Computed values

Compound; System; Theory; Remark; Substrate workfunction (WF) before SAM deposition [eV]
pristine Ir(111); ordered monolayer of the carboxylic acid C3H6O2 (R-COOH → RCOO* + ½ H2, R = ethyl), coverage 3.93 molecules nm⁻², 1 per surface cell; rev-vdW-DF2; not checked against measurements; 5.78